At the r2SCAN+D3(BJ)-ATM level, BeCdSe2 (space group Pmn21) shows a low-frequency dielectric constant of 9.3. At the rev-vdW-DF2 level, WTiSe3Te (space group #156) (-1.5% biaxial strain in the (0001) plane) shows an atomic volume of 22.3 A^3/atom. According to PBEsol, LaZnSi (space group #119) (on the lattice of LaAuSi) (remark: doubtful) has a ρλ along the c-axis of 19.16 10⁻¹⁶ Ω m². At the PBEsol level, Cd3SnSe2Te2 (space group #42) shows a ΔH_f of -0.36 eV atom⁻¹. At the LDA level, SnPbAuI7 (space group #1) shows an atomic volume of 35.2 A^3/atom. At the r²SCAN level, CaZnAl2 (space group R-3m) shows a resistivity–mean free path product in the basal plane of 15.57 10⁻¹⁶ Ω m² and a ρλ along the c-axis of 16.20 10⁻¹⁶ Ω m². According to PBEsol, BaCuZnIn (space group #160) has a lowest zone-center optical phonon frequency (negative if imaginary) of 63.41 cm-1. According to PET-OMat-S (machine-learned potential), RhPt2Sn (space group #123) has an atomic volume of 16.3 A^3/atom. According to HLE17, MnCo2Ga3 (space group P4/mmm) (-3.6% biaxial strain in the (110) plane, other dimensions held) has a calculated band-gap energy of 0.00 eV. At the AM05 level, Pd3Sn4 (space group #12) (remark: doubtful: it includes the strain energy of another functional's geometry) shows a ΔH_f of -0.46 eV atom⁻¹. At the HISS+SOC level, HfW2C3 (space group #164) (on the lattice of HfNb2C3) shows a DOS near E_F (about ±0.2 eV) of 0.408 states/eV per atom. At the HSE06 level, In7Sn2 (space group #162) (+1.6% biaxial strain in the (11-20) plane) shows a lowest zone-center optical phonon frequency (negative if imaginary) of 27.64 cm-1. According to LDA, CrRu2In (space group #166) (remark: not the ground state) has a magnetic moment of 0.00 μ_B/atom. At the r2SCAN-L level, SrMgIrGa (space group R3m) shows an atomic volume of 23.5 A^3/atom. At the PBEsol level, K2AuF (space group #166) shows a ΔH_f of -1.32 eV atom⁻¹. According to SevenNet-l3i5+D3(BJ) (machine-learned potential), CdN6 (space group #5) has an atomic volume of 13.7 A^3/atom. According to r²SCAN, cadmium telluride (CdTe) (+2.25% shear strain between [001] and [110]) has a ⟨d_NN⟩ of 2.834 Å, a minimum first-shell distance around Cd of 2.834 Å and a longest Cd bond length in the first coordination shell of 2.846 Å. According to PBEsol, K2MoOF5 (space group I4mm) (remark: doubtful) has an electron band mass of 6.08 m0. At the PBEsol level, RbAgAu2Se2 (space group C2/m) (remark: without LO-TO splitting) shows an ω_max(Γ) of 254 cm-1. At the HSE06+D3(BJ) level, NbSn2PtSe8 (space group #10) shows an atomic volume of 23.0 A^3/atom. At the PBEsol level, ZrRu3B (space group #221) shows a lowest zone-center optical phonon frequency (negative if imaginary) of 148.3 cm-1, a λ_ep of 0.229 and an average distance an electron travels between collisions at 300 K of 13.55 nm. According to r²SCAN, TaW3N4 (space group #38) has a DOS near E_F (about ±0.2 eV) of 0.441 states/eV per atom. At the r²SCAN level, ordered CuTe0.5S0.5 (space group #36) (on the lattice of Ag2TeS) (remark: doubtful: a control may not isolate what it is meant to, or may not be quite as described) shows a lowest zone-center optical phonon frequency (negative if imaginary) of -77.89 cm-1. According to PBEsol, MoNi2 (space group #63) has a ΔH_f of -0.11 eV atom⁻¹. According to BEEF-vdW, ordered KAl0.5In0.5Te2 (space group #121) has a C13 of 7.88 GPa, a C33 of 52.85 GPa, a C44 of 9.77 GPa, a Poisson's ratio ν_H in the Hill approximation of 0.249, a polycrystalline longitudinal sound velocity of 2.771 km/s and a transverse wave speed c_T in a polycrystalline solid of 1.602 km/s. At the PET-MAD-S 1.6 (machine-learned potential) level, Ti4C3N (space group P4/mmm) shows a C44 of 167.2 GPa, a Poisson's ratio ν_H in the Hill approximation of 0.214, a polycrystalline longitudinal sound velocity of 9.938 km/s, a transverse wave speed c_T in a polycrystalline solid of 5.996 km/s and a θ_D from the mean sound velocity of 914.3 K. At the optB88-vdW level, CaMg5As4 (space group #164) (-3% biaxial strain in the (10-10) plane) shows an atomic volume of 21.8 A^3/atom. According to GW (G0W0@HSE06), SrCaAuSb (space group #216) (+1.5% uniaxial strain along [100], other dimensions held) has a calculated band-gap energy of 0.69 eV. At the LDA level, Ti2ZnCl4 (space group C2/m) (at 2 GPa) (remark: without LO-TO splitting) shows an ω_max(Γ) of 420 cm-1. According to PBEsol+D3(BJ), AgAuCuSbTe4 (space group #16) has a DOS near E_F (about ±0.2 eV) of 0.518 states/eV per atom. At the PET-OMat-S (machine-learned potential) level, Cd6ZnTe7 (space group #160) shows an arithmetic mean of the Voigt and Reuss shear moduli of 13.70 GPa, an isotropic Young's modulus in the Voigt–Reuss–Hill (VRH) scheme of 36.40 GPa, a C11 of 56.12 GPa, a C12 of 25.68 GPa, a C13 of 22.61 GPa and a C33 of 64.23 GPa. According to PBEsol, ordered AlP0.6Sb0.4 (space group #44) (remark: doubtful: the gap is so narrow that the bands may be inverted) has an electron band mass of 0.33 m0.